| Formula | Symmetry | Case | Theory | Remark | Result |
|---|---|---|---|---|---|
| P21/c ZrO2 with 3.12% of the cations replaced by Sn | - | relaxed lattice parameters and positions (zero stress), one Zr31SnO64 SQS, no configurational averaging | DFT (LDA) | not checked against measurements | shortest lattice parameter of the pseudocubic cell 5.085 Å; length of the middle pseudocubic axis 5.179 Å; max(a_pc, b_pc, c_pc) 5.243 Å |
| C | Fd-3m | Hf on C's site, net spin 1 μB at charge +1 and 0 μB at charge 0 | HISS | from an extrapolated curve; such barriers missed their lab check, and real ones can be far lower | classical activation energy for hole capture at charge 0, from the CC diagram 0.16 eV |
| monoclinic HfO2(-111) hydroxylated to 2.3 bridged and 2.3 terminal OH groups/nm² | - | surface Hf atom (bonded to 6 O, and to O of the adsorbate; 1.6 Å below the adsorbate-free surface's top heavy atom) beside the adsorbed product of the step O-Hf(C5H5)(NMe2)2* + H2O → O-Hf(C5H5)(NMe2)(OH)* + HNMe2 (earlier: HfCp(NMe2)3 binds at O-H and loses NMe2 as HNMe2), coverage = 0.76/nm2 | HSE06 ΔSCF on r2SCAN+rVV10 geometries | its lab check passed, but had no case like this; the product may have lower forms; less sure for a transition metal in a compound | ΔBE(Hf 4f7/2) vs. the substrate peak 0.18 eV |
| C10H15N2O8 monoanion in an aqueous medium | - | singlet, protonated at amine N ×2 and carboxyl O; ligand, in any protonation state: ethylenediaminetetraacetate | ωB97M-V/SMD//B3LYP-D4 with 12 explicit outer waters | - | average summed intrinsic atomic orbital charge of the outer-sphere waters -0.44 e |
| pre-reactive complex for the silylation reaction CuCl + SiHCl3 → Cu(SiCl3) + HCl in the gas phase | - | multiplicity = 1 | ωB97X-D3(BJ) | - | separation of the hydrogen and chlorine atoms between which the reaction forms a bond 4.15 Å; Mayer bond order of the H–Cl bond formed in the reaction 0.00 |
| gaseous BOI⁻ | - | doublet, anion of: iodooxoboron | ωB97X-D3(BJ) | - | net Hirshfeld charge on the B atom -0.06 e; net Hirshfeld charge on the O atom -0.50 e; net Hirshfeld charge on the I atom -0.45 e; Hirshfeld atomic spin population of boron 0.58; Hirshfeld atomic spin population of oxygen 0.06; Hirshfeld atomic spin population of iodine 0.36 |
| 3C-SiC:Al (F-43m, 0.926% of C sites, [Al] = 4.5×10²⁰ cm⁻³) | - | neutral dopants in a periodic supercell, undoped r2SCAN lattice parameters, without SOC | DFT-r2SCAN | not checked against measurements | doping-induced shift ΔE of the lowest sublevel of the split CB edge for minority-spin electrons -0.015 eV; minority-spin spectral weight of the lowest CBM sublevel 32 %; doping-induced shift of the second-lowest level of the split conduction band edge (minority spin) 0.028 eV; minority-spin spectral weight carried by the second-lowest level arising from the splitting of the conduction band minimum (CBM) 66 % |
| SiH3N(CH3)2 adsorbed on Si-terminated IrSi(011) (axes b < a < c) precovered with 3.8 PF3 per nm² | - | slab area 1.57 × 10⁻¹⁴ cm² per cell | rev-vdW-DF2 | this method missed its lab check on clean surfaces; a pose with a barely broken bond is lower; an adsorbed state may be short-lived; it may split as it lands | weakening of adsorption relative to the clean surface (positive if weaker) 0.76 eV |
| the aqueous conversion of [Co(O2)(H2O)5]⁺ (octahedral, quintet, ligand bound by 1 O) to [Co(O2)(H2O)4]⁺ (trigonal bipyramidal, quintet, ligand bound by 1 O) | - | balanced by liquid water; ligand, in any protonation state: peroxide | ωB97M-V/SMD//B3LYP-D4 with no outer waters | not checked against measurements; a ligand is largely a radical, so the oxidation state is only formal | standard free energy change ΔG° at 25 °C 21.0 kJ mol⁻¹ |
| WC-type tantalum mononitride | - | at the r2SCAN equilibrium geometry | PBEsol + Boltzmann transport with a constant mean free path | not checked against measurements; its Fermi surface is small, so slight doping could change this greatly | transverse ordinary magnetoresistance Δρ/ρ_0 (three-axis mean, B × mean free path = 100 T·nm) 1.7 %; transverse ordinary magnetoresistance Δρ/ρ_0 (three-axis mean, B × mean free path = 1000 T·nm) 140 %; three-axis-averaged longitudinal orbital magnetoresistance at Bλ = 100 T·nm 0.032 %; three-axis-averaged longitudinal orbital magnetoresistance at Bλ = 1000 T·nm 0.58 % |
| amorphous Ga2O3 | - | Ga atom (neighbours O at 1.84, 1.84, 1.87 and 1.89 Å; nearest metal Ga at 3.11 Å; 2.43 Å from the defect) at interstitial H (charge 0; as unbonded H; nearest metals Ga at 2.4 Å, Ga at 2.4 Å, Ga at 2.5 Å, Ga at 2.7 Å and Ga at 3.0 Å) | LAK on r2SCAN geometries | a learned potential made the glass; this form is never the stable one in HSE06 | integrated s spin density within the atom's PAW sphere -0.003 electrons; p-projected spin density integrated over the atomic PAW sphere -0.004 electrons; d contribution to the atomic spin moment inside the PAW sphere 0.002 electrons |
| bare Ru(0001) | - | I atom (bonded to C, and to 3 Ru of the surface) of intact adsorbed EtI, coverage 0.99 per nm² | PBEsol ΔSCF on r2SCAN+rVV10 geometries | its lab check passed, but had no case like this; at best metastable, as a reacted form is lower | BE(I 3d5/2) relative to the Fermi edge with single-line experimental calibration 620.62 eV |